Simulation summary

| Crystal | Case | Functional | Remark | Solute-induced increase in specific grain boundary resistance [fΩ m²] | Resistance-area product [fΩ m²] | R̄ [%] | Area-normalized Landauer conductance [×10¹⁵ S/m²] |
|---|---|---|---|---|---|---|---|
| Si at the Σ3 (110) twist grain boundary in bcc W | substituting for W, 2.35 solute atoms per nm² | r2SCAN + Landauer transport | this method missed its lab check on pure metals' clean boundaries; the functionals differ widely on the added resistance; may not be converged | 0.17 | 1.67 | 57.3 | 0.3427 |
| Ta-doped Σ13 (431)[-111] symmetric tilt GB in fcc Cu | substitutional at Cu site, 1.02 solute atoms/nm² | r2SCAN + Landauer transport | this method missed its lab check on pure metals' clean boundaries; may not be converged | 0.189 | 0.330 | 27.6 | 0.8374 |
| Mn-decorated Σ9 [1-10] (221) symmetrical tilt GB in CsCl-type RuAl (Mn on Al sites) | 3.75 solute atoms/nm² | PBEsol + Landauer transport | the same calculation in r2SCAN missed its lab check on pure metals' clean boundaries; the solute hardly binds there; the solute's site lies off the boundary plane; what a magnetic solute adds depends strongly on the functional; may not be converged | 0.309 | 1.13 | 60.9 | 0.5394 |
| F at the Σ9 (221)[1-10] symmetric tilt boundary in face-centred cubic Ir | substitutional at Ir site, 1.13 solute atoms/nm² | LAK + Landauer transport | the same calculation in r2SCAN missed its lab check on pure metals' clean boundaries; may not be converged | 0.018 | 0.693 | 57.2 | 0.8251 |
| Sn at the Σ7 (321)[-111] symmetric tilt grain boundary in fcc Rh | substituting for Rh, 1.23 solute atoms per nm² | LAK + Landauer transport | the same calculation in r2SCAN missed its lab check on pure metals' clean boundaries; may not be converged | 0.028 | 0.522 | 54.9 | 1.050 |
| Ta on Si sites of the (113) twin boundary in the C54 polymorph of TiSi2 | 2.79 at./nm² of solute, a < b < c | PBEsol + Landauer transport | the same calculation in r2SCAN missed its lab check on pure metals' clean boundaries; may not be converged | 0.14 | 1.79 | 51.8 | 0.2889 |
| Zn at the (11-21)[1-100] symmetric tilt grain boundary in hcp Ru | substituting for Ru, 4.77 solute atoms per nm² | r2SCAN + Landauer transport | this method missed its lab check on pure metals' clean boundaries; the solute changed the boundary's structure; may not be converged | 0.228 | 0.624 | 49.5 | 0.7934 |